Computed values

SrNiSi2O6 (C2/c) | r²SCAN+U | bulk modulus B: 128 GPa
NiCrN2 (I-42d) | r2SCAN | bare Drude plasma energy: 2.78 eV | smallest principal Drude plasma energy ħω_p: 2.71 eV | lowest plasmon excitation energy: 10.41 eV | solar-weighted absorptance of an optically thick sample: 50 % | visible light transmission (VLT) through a 10 nm film: 25 % | width of the hyperbolic region: 0.00 eV
NaBiCd2Cl8 (P2/m) | r²SCAN+rVV10 | electron effective mass for density of states calculations: 1.1 m_e | effective density of states in the conduction band at room temperature: 2.7e+19 per cm³ | energy separation to the next conduction band: 0.64 eV | effective mass of a hole (m*_h): 2.1 m_e | hole density-of-states effective mass: 3.5 m_e | valence-band effective DOS at room temperature: 1.7e+20 per cm³
cubic Rh4Ca3Ge4 (I-43m, No. 217) | r2SCAN | bulk modulus B: 112 GPa
rhombohedral MgRb4Br6 (R-3c, No. 167) | r²SCAN+rVV10 | Br NQCC (absolute value): 73.8 MHz | highest zero-field quadrupole resonance frequency of the Br nuclei: 37.3 MHz
K6MnTe4 (P63mc) | r²SCAN+rVV10 | magnetic moment per atom: 0.00 μ_B/atom
tetragonal ReHo2O5 (I4/m, No. 87) | r2SCAN | volume: 12.8 Å³ per atom
monoclinic CuMgS2O8 (P21/c, No. 14) | r²SCAN shifted to the HSE06 gap | long-wavelength refractive index: 1.66 | high-frequency dielectric constant ε_∞: 2.75 | real part of the complex refractive index at 589 nm: 1.68 | long-wavelength birefringence: 0.078 | birefringence value (Δn) at λ = 589 nm: 0.096 | Abbe number: 35
cubic InZnYCa (F-43m, No. 216) | r2SCAN | plasma frequency: 4.05 eV | √⟨v_F²⟩: 6.34 ×10⁵ m/s | ρλ: 20.3 ×10⁻¹⁶ Ω m²
hexagonal Zn2Ni3La (P6/mmm, No. 191) | r2SCAN | bulk modulus B: 121 GPa
monoclinic AlIn2 (C2/c, No. 15) | r2SCAN | ρ × λ (worst axis): 8.79 ×10⁻¹⁶ Ω m²
orthorhombic FeCuPb2Sr2O6 (Pmc21, No. 26) | r²SCAN+U | effective mass of electrons: 0.85 m_e